Formula  System  Functional  Remark  Log10 of the uptake rate on Mo(110) over that on aminated cristobalite (150 °C)  Log10 of the uptake rate on Mo(110) over that on aminated cristobalite (250 °C)  Log10 of the uptake rate on Mo(110) over that on aminated cristobalite (350 °C)
bare Mo(110) versus α-cristobalite SiO2(101) with 4.9 NH2 per nm²  initial uptake of Mo(CO)6 with no inhibitor, precursor partial pressure 10 Pa  transition-state theory on rev-vdW-DF2//r2SCAN+rVV10 (no better than guessing on published processes)  this method missed its lab check on sticking probabilities; first steps on ideal surfaces, not a film's selectivity; the slab has a lower form; this approach missed its lab check on selectivity; uptake on Mo(110) may be too high  13.5  11.7  10.4